With HSE06, we obtain for trigonal Mg3Mn3Se4Te2 (P3m1) (+3% (0001) biaxial strain) (remark: not the ground state; without LO-TO splitting) a top zone-centre optical mode of 300 cm-1.
With GGA-PBEsol, we obtain for kesterite Cu2ZnGeS4 (I-4) (+3% biaxial strain in the (110) plane) a lowest Γ-point phonon frequency excluding acoustic modes (imaginary reported as negative) of 79.15 cm-1.
With GGA-PBEsol, we obtain for tetragonal Ag2InNi (I4/mmm) (in the unit cell of AuAg2In) a magnetic moment per atom of 0.00 μB/atom.
With LDA, we obtain for tetragonal AuCuPdTi (I-4m2) a density of electronic states g(E) within roughly 0.2 eV on either side of the Fermi level of 0.964 states/eV per atom, a Fermi velocity averaged over the Fermi surface of 1.873 10⁵ m/s, a spin polarization near E_F of 10.21 % and a largest local magnetic moment (spin contribution) of 0.173 μB.
Calculations on orthorhombic FeGa12Ru3 (Amm2) (+3.6% (001) biaxial strain, out-of-plane dimension fixed) with HSE06 yield a mean distance to the closest neighbouring atom of 2.470 Å, a shortest Ru–neighbor distance in the first coordination shell of 2.418 Å and a maximum distance from Ru to its first-shell neighbors of 2.987 Å.
With GGA-PBEsol, we obtain for tetragonal Ba2O4Ta (I4/mmm) (pressure: 2 GPa) a density of electronic states g(E) within roughly 0.2 eV on either side of the Fermi level of 0.289 states/eV per atom.
With PET-OMat-S (machine-learned potential), we obtain for trigonal Cr2Rh9V (P-3m1) a lowest Γ-point phonon frequency excluding acoustic modes (imaginary reported as negative) of 103.2 cm-1.
With HSE06, we obtain for hexagonal AgPd (P-6m2) a heat of formation of -0.10 eV/atom.